Calculated properties

compound, space group, functional, remark, "energy of mixing ΔE_mix (reference states: Cd4SSeTe2 and Mg4SSeTe2, both in space group Pmm2) [meV per atom]"
MgCd3SSeTe2, #25, HSE03, doubtful: it includes the strain energy of another functional's geometry, -6.377